{"formula": "tetragonal HfO₂ in P42/nmc with Si at 3.12% of the cation sites and uncompensated O vacancies at 1.56% of the O sites", "case": "unstressed, disorder represented by a single Hf₃₁SiO₆₃ quasirandom cell", "xc": "r2SCAN meta-GGA", "remark": "not checked against measurements; the tetragonal cell is distorted, and is tetragonal only on average; the cell is held, and may deform if free", "average high-frequency dielectric constant ε∞": 4.80}
{"formula": "Mg-doped tetragonal (P42/nmc) HfO₂ with Mg on 3.12% of cation sites and compensating vacancies on 1.56% of O sites", "case": "epitaxial constraint: polar phase (111), biaxial strain -1%, orientation of lowest energy for this phase, 1 SQS, Hf₃₁MgO₆₃", "xc": "GGA-PBEsol", "remark": "not checked against measurements; the tetragonal cell is distorted, and is tetragonal only on average", "average high-frequency dielectric constant ε∞": 5.08}
{"formula": "Pca2₁ HfO₂ with La on 6.25% and Mo on 3.12% of the cation sites", "case": "unstressed, disorder represented by a single Hf₂₉La₂MoO₆₄ quasirandom cell", "xc": "GGA-PBEsol", "remark": "not checked against measurements", "average high-frequency dielectric constant ε∞": 5.28}
{"formula": "ZrO₂ with tantalum on 12.5% of its cation sites and charge-compensating vacancies on 3.12% of its cation sites, in the polar orthorhombic Pca2_1 phase", "case": "unstressed, disorder represented by a single Zr₂₇Ta₄O₆₄ quasirandom cell", "xc": "GGA-PBEsol", "remark": "not checked against measurements", "average high-frequency dielectric constant ε∞": 5.59}
{"formula": "polar orthorhombic (Pca21) ZrO2 with Mg on 3.12% of the cation sites and Nb on 6.25% of the cation sites", "case": "stress-free, one quasi-random Zr29Nb2MgO64 cell", "xc": "r²SCAN+rVV10", "remark": "not checked against measurements", "average high-frequency dielectric constant ε∞": 5.11}
{"formula": "Gd-doped tetragonal (P42/nmc) Hf₀.₂₅Zr₀.₇₅O₂ with Gd on 12.5% of cation sites and compensating vacancies on 3.12% of O sites", "case": "unstressed, disorder represented by a single Zr₂₁Hf₇Gd₄O₆₂ quasirandom cell", "xc": "DFT-LDA", "remark": "not checked against measurements; the atoms moved further after the cell was relaxed, which leaves some stress", "average high-frequency dielectric constant ε∞": 5.34}
{"formula": "P21/c monoclinic phase of ZrO₂ with Cd dopants at 6.25% of cation sites and charge-neutralizing O vacancies at 3.12% of sites", "case": "unstressed, disorder represented by a single Zr₃₀Cd₂O₆₂ quasirandom cell", "xc": "r²SCAN+rVV10", "remark": "not checked against measurements", "average high-frequency dielectric constant ε∞": 4.80}
{"formula": "monoclinic (P21/c) HfO2 with Zr on 25% of the cation sites", "case": "stress-free, one quasi-random Hf24Zr8O64 cell", "xc": "DFT-LDA", "remark": "not checked against measurements", "average high-frequency dielectric constant ε∞": 5.06}
{"formula": "B-doped tetragonal (P42/nmc) HfO₂ with B on 6.25% of cation sites and compensating vacancies on 1.56% of O sites", "case": "unstressed, disorder represented by a single Hf₃₀B₂O₆₃ quasirandom cell", "xc": "DFT-LDA", "remark": "not checked against measurements; the tetragonal cell is distorted, and is tetragonal only on average", "average high-frequency dielectric constant ε∞": 5.01}
{"formula": "Sr-doped tetragonal (P42/nmc) ZrO₂ with Sr on 6.25% of cation sites and compensating vacancies on 3.12% of O sites", "case": "epitaxial constraint: polar phase (001), biaxial strain 0%, orientation of lowest energy for this phase, 1 SQS, Zr₃₀Sr₂O₆₂", "xc": "DFT-LDA", "remark": "not checked against measurements", "average high-frequency dielectric constant ε∞": 5.40}
{"formula": "Ge-doped monoclinic Hf₀.₅Zr₀.₅O₂ (P21/c) with 6.25% of cation sites substituted", "case": "unstressed, disorder represented by a single Hf₁₅Zr₁₅Ge₂O₆₄ quasirandom cell", "xc": "HSE06 hybrid DFT", "remark": "not checked against measurements", "average high-frequency dielectric constant ε∞": 4.37}
{"formula": "polar o-Hf₀.₅Zr₀.₅O₂ with 3.12% of the cations replaced by Pb and 1.56% of the O sites left vacant as compensation", "case": "unstressed, disorder represented by a single Zr₁₆Hf₁₅PbO₆₃ quasirandom cell", "xc": "GGA-PBEsol", "remark": "not checked against measurements", "average high-frequency dielectric constant ε∞": 5.41}